DFT results

crystal  space group  case  method  remark  result
MgZr<sub>7</sub>TaAl<sub>2</sub>Pb<sub>4</sub>N<sub>4</sub>  Pm  -  r²SCAN  -  mass density 8.24 g cm⁻³; cohesive energy E<sub>c</sub> 5.48 eV per atom; total density of states (TDOS) at E<sub>F</sub> 0.359 per eV per atom
Sr12PbBi5PtSc5O36  P1  (110) surface  r²SCAN  may be polar  γ<sub>surf</sub> 1.20 J/m²